{"formula": "the gas-phase ion-pair formation e⁻ + PtBr(CO)2 → PtBr(CO)⁻ + CO⁺ + e⁻", "xc": "PBE0-D3(BJ)//ωB97X-D3(BJ)", "remark": "not checked against measurements", "0 K thermochemical threshold energy [eV]": 11.67}
{"formula": "V_O near the a-SiO2/a-InGaZnO4 interface", "case": "2.2 Å deep in a-InGaZnO4 from interface 1, bonded to 1 Ga, 1 In and 1 Zn, for EF at the valence band edge of a-InGaZnO4 and O2 molecules as the reservoir", "xc": "HSE06", "remark": "one site in one model; not checked against measurements", "formation energy (q = +1) [eV]": 1.72, "formation energy (q = 0) [eV]": 3.59}
{"formula": "gas-phase dissociation Nb(NMe2) → Nb + NMe2", "xc": "ωB97M-V//ωB97X-D3(BJ)", "remark": "not checked against measurements", "bond dissociation energy D_0 [eV]": 3.35}
{"formula": "amorphous Ga2O3", "case": "Ga atom (bonded to 6 O at 1.90 to 2.09 Å) (the lower in coupling of 2 such), defect-free, quenched sample 1", "xc": "HSE06 on r2SCAN geometries", "remark": "such values missed their lab check; a learned potential made the glass", "C_Q(⁷¹Ga) [MHz]": 8.2}